First-principles data

Compound & Space group & Method & Minimum PBEsol ω$_{opt}$ at Γ (< 0 if imaginary) [cm⁻¹] & Highest zone-centre vibrational frequency in PBEsol neglecting LO–TO splitting [cm⁻¹] & Minimum phonon wavenumber over wave vectors that double the unit cell (DFT-PBEsol, negative when imaginary) [cm⁻¹] & Most negative phonon frequency (PBEsol, 0 if no imaginary modes) [cm⁻¹] & Maximum phonon frequency (PBEsol) [cm⁻¹] \\
\hline
La2 Lu1 O6 Sc1 & C2/m & PBEsol, harmonic & -15 & 668 & -92 & -92 & 674 \\
lanthanum scandate (LaScO$_3$) & Imma & PBEsol, harmonic & 65 & 685 & -84 & -84 & 686 \\